formula, symmetry, system, functional, remark, elastic strain energy [meV per atom]
Nb6Zr2C3N5, "P3m1, trigonal", "biaxial ε∥ = -3%, (0001) plane", GGA-PBE, doubtful, 35.10
In4Te2SeS, "I-4m2, tetragonal", "biaxial ε∥ = +1.5%, (001) plane", GGA-PBEsol, doubtful, 3.617